Computed values

r2SCAN+rVV10 run on C₁₀H₁₀AuClN₂S₂ in C2/c finished: mean Bader basin volume (N) = 13.2 Å³, mean Bader basin volume (H) = 5.5 Å³, mean Bader basin volume (Au) = 30.5 Å³, mean Bader basin volume (C) = 10.3 Å³, mean Bader basin volume (S) = 27.9 Å³, mean Bader basin volume (Cl) = 36.4 Å³
r2SCAN meta-GGA run on TmNiC₂ in Amm2 finished: mean Bader basin volume (Tm) = 13.3 Å³, mean Bader basin volume (Ni) = 12.0 Å³, mean Bader basin volume (C) = 10.5 Å³
r2SCAN meta-GGA run on YIrZn₂ in Pnma finished: mean Bader basin volume (Y) = 16.0 Å³, mean Bader basin volume (Ir) = 25.2 Å³, mean Bader basin volume (Zn) = 16.0 Å³
r2SCAN meta-GGA run on Cu₁₅Ga in P4/mmm finished: mean Bader basin volume (Cu) = 11.6 Å³, mean Bader basin volume (Ga) = 12.5 Å³
r2SCAN meta-GGA run on Hf₄CoN₂ in Cmcm finished: mean Bader basin volume (Hf) = 13.9 Å³, mean Bader basin volume (Co) = 20.8 Å³, mean Bader basin volume (N) = 12.2 Å³
r2SCAN meta-GGA run on CrNi₁₅Zn₄ in P4/mmm finished: mean Bader basin volume (Cr) = 9.6 Å³, mean Bader basin volume (Ni) = 11.2 Å³, mean Bader basin volume (Zn) = 10.4 Å³
r2SCAN+rVV10 run on NpCl₆ in R3̄ finished: mean Bader basin volume (Np) = 15.9 Å³, mean Bader basin volume (Cl) = 30.3 Å³
r2SCAN meta-GGA run on TaMoB₂ in Amm2 finished: mean Bader basin volume (Ta) = 12.1 Å³, mean Bader basin volume (Mo) = 13.3 Å³, mean Bader basin volume (B) = 8.8 Å³
r2SCAN meta-GGA run on Cu₄AuGa₂ in Immm finished: mean Bader basin volume (Cu) = 11.9 Å³, mean Bader basin volume (Au) = 20.6 Å³, mean Bader basin volume (Ga) = 13.8 Å³
r2SCAN meta-GGA run on WNiIr₂ in I4/mmm finished: mean Bader basin volume (W) = 12.4 Å³, mean Bader basin volume (Ni) = 10.2 Å³, mean Bader basin volume (Ir) = 16.1 Å³
r2SCAN+rVV10 run on Rb5O2Br in Cmcm finished: mean Bader basin volume (Rb) = 30.0 Å³, mean Bader basin volume (O) = 22.0 Å³, mean Bader basin volume (Br) = 46.9 Å³
r2SCAN meta-GGA run on CsH₃P₂O₆ in P1̄ finished: mean Bader basin volume (Cs) = 37.6 Å³, mean Bader basin volume (H) = 1.2 Å³, mean Bader basin volume (P) = 5.7 Å³, mean Bader basin volume (O) = 18.9 Å³